DFT results

At the LAK on r2SCAN geometries level, a Ga atom (bonded to 4 O; 3.94 Å from the defect) at an O vacancy (charge 0; the missing O was bonded to 2 In and 1 Ga; nearest metals Ga at 1.5 Å, In at 1.8 Å, In at 2.4 Å, Zn at 3.2 Å and Zn at 3.2 Å) in a-InGaZnO4 obtained at a quenching rate of 3 K ps⁻¹ (remark: such values missed their lab check; a learned potential made the glass) shows a NQCC C_Q for Ga-71 of -3.1 MHz. According to HSE06 on r2SCAN geometries, a Ga atom (bonded to 4 O at 1.82 to 1.85 Å) (the lower in coupling of 2 such) in amorphous In-Ga-O with In:Ga = 1:5 (quenched sample no. 2, free of defects) (remark: such values missed their lab check; a learned potential made the glass) has a NQCC C_Q for Ga-71 of -9.9 MHz. At the HSE06 on r2SCAN geometries level, a Ga atom (bonded to 5 O at 1.86 to 2.12 Å) in In-Ga-Zn oxide (amorphous, 3:1:2 metal atomic ratio) (quenched sample no. 6, free of defects) (remark: such values missed their lab check; a learned potential made the glass; the sign means little, as η is near 1) shows a NQCC C_Q for Ga-71 of 9.7 MHz. At the HSE06 on r2SCAN geometries level, a Ga atom (bonded to 4 O at 1.83 to 1.85 Å) in amorphous In-Ga-Zn oxide (In:Ga:Zn = 2:1:2) (defect-free, quenched sample 3) (remark: such values missed their lab check; a learned potential made the glass) shows a NQCC C_Q for Ga-71 of -11.6 MHz. According to DFT-r2SCAN, a Ga atom (bonded to 4 O at 1.81 to 1.92 Å) in amorphous Ga-Zn oxide (Ga:Zn = 2:1) (defect-free, quenched sample 1) (remark: such values missed their lab check; a learned potential made the glass) has a NQCC C_Q for Ga-71 of 16.2 MHz and an EFG asymmetry parameter η of 0.08. According to HSE06 on r2SCAN geometries, a Ga atom (bonded to 4 O; to 5 O without the defect; 1.70 Å from the defect) at an O vacancy (charge 0; the missing O was bonded to 2 In and 2 Ga; nearest metals Ga at 1.5 Å, Ga at 1.7 Å, In at 2.3 Å, In at 2.4 Å and Ga at 3.4 Å) in In-Ga-Zn oxide (amorphous, 4:1:1 metal atomic ratio) (remark: such values missed their lab check; a learned potential made the glass; the structure isn't a minimum in HSE06) has a NQCC C_Q for Ga-71 of 15.5 MHz. According to r2SCAN with semicore states, a Ga atom (bonded to 4 O at 1.81 to 1.92 Å) (the lower in coupling of 2 such) in In-Ga-Zn oxide (amorphous, 1:3:6 metal atomic ratio) (quenched sample no. 4, free of defects) (remark: such values missed their lab check; a learned potential made the glass; the sign means little, as η is near 1) has a NQCC C_Q for Ga-71 of -26.3 MHz. According to DFT-r2SCAN, a Ga atom (with a share of the trapped electrons; neighbours O at 1.88, 1.91 and 2.01 Å; nearest metal Ga at 2.64 Å; 1.57 Å from the defect) at an O vacancy (charge 0; the missing O was bonded to 3 Ga; nearest metals Ga at 1.6 Å, Ga at 1.6 Å, Ga at 2.3 Å, Ga at 3.3 Å and Ga at 3.7 Å) in amorphous Ga-Zn oxide (Ga:Zn = 5:1) (remark: such values missed their lab check; a learned potential made the glass) has a NQCC C_Q for Ga-71 of -22.4 MHz and an EFG asymmetry parameter η of 0.82. According to DFT-r2SCAN, a Ga atom (bonded to 6 O; 3.69 Å from the defect) at interstitial H (charge -1; as a hydroxyl; nearest metals Ga at 2.4 Å, Ga at 2.5 Å, Ga at 2.5 Å, Ga at 2.8 Å and In at 2.9 Å) in amorphous In-Ga-O with In:Ga = 1:1 (remark: such values missed their lab check; a learned potential made the glass; it may ionize in a larger cell; metals trap two of the electrons, and in HSE06 such forms are almost never as stable as charge +1; includes a lasting rearrangement of the glass) has a NQCC C_Q for Ga-71 of -10.0 MHz and an EFG asymmetry parameter η of 0.38. At the LAK on r2SCAN geometries level, a Ga atom (bonded to 4 O; 3.78 Å from the defect) at an O vacancy (charge +2; the missing O was bonded to 2 Ga and 1 Zn; nearest metals Zn at 2.7 Å, Ga at 2.7 Å, Ga at 3.1 Å, Zn at 3.7 Å and Ga at 3.8 Å) in amorphous Ga-Zn oxide (Ga:Zn = 1:1) (remark: such values missed their lab check; a learned potential made the glass) shows a NQCC C_Q for Ga-71 of -13.3 MHz. According to HSE06 on r2SCAN geometries, a Ga atom (bonded to 4 O; 3.57 Å from the defect) at interstitial H (charge -1; as a hydroxyl; nearest metals Ga at 2.5 Å, Ga at 2.6 Å, Zn at 2.6 Å, In at 2.8 Å and Ga at 2.8 Å) in In-Ga-Zn oxide (amorphous, 1:2:1 metal atomic ratio) (remark: such values missed their lab check; a learned potential made the glass; it may ionize in a larger cell; metals trap two of the electrons, and in HSE06 such forms are almost never as stable as charge +1; the sign means little, as η is near 1) has a NQCC C_Q for Ga-71 of 15.1 MHz. At the DFT-r2SCAN level, a Ga atom (neighbours O at 1.83, 1.85, 1.97 and 2.23 Å; H at 1.56 Å; nearest metal Zn at 3.02 Å; 1.56 Å from the defect) at an O vacancy holding two H (charge 0; as two H on metals; the missing O was bonded to 2 Ga and 1 Zn; nearest metals Ga at 1.9 Å, Ga at 2.0 Å, Zn at 2.2 Å, Ga at 3.1 Å and Ga at 3.2 Å) in In-Ga-Zn oxide (amorphous, 1:3:2 metal atomic ratio) (remark: such values missed their lab check; a learned potential made the glass) shows a NQCC C_Q for Ga-71 of 26.3 MHz and an EFG asymmetry parameter η of 0.80.